Computed values

TASK predicts that an extra oxygen atom in an interstitial position near the boundary between Al2O3 (amorphous) and In2O3(001) (bixbyite) (0.0 Å into the amorphous Al2O3 from interface 2, bonded to 2 Al + 1 O at charge +2, bonded to 4 In at charge -2) (remark: one site in one model; a metastable level in HSE06; the defect moves or rebonds away from this site; its depth differs with its charge; the same calculation in HSE06 missed its lab check) has a transition level above valence band of bixbyite In2O3 (-1/-2) of 1.27 eV.